Computed values

With DFT-r2SCAN, we obtain for a Zn atom (bonded to 4 O and 1 H; to 3 O without the defect; 1.74 Å from the defect) at an O vacancy holding two H (charge +2; as one H on metal and a hydroxyl; the missing O was bonded to 1 Ga and 2 Zn; nearest metals Ga at 2.1 Å, Zn at 2.2 Å, Zn at 2.5 Å, Zn at 3.3 Å and Ga at 3.9 Å) in reduced-density amorphous InGaZnO$_4$ (ρ = 5.53 g cm⁻³) (remark: such values missed their lab check; a learned potential made the glass) a ⁶⁷Zn NMR quadrupolar coupling parameter C_Q of 27.5 MHz and an asymmetry parameter of the nuclear quadrupole interaction of 0.41.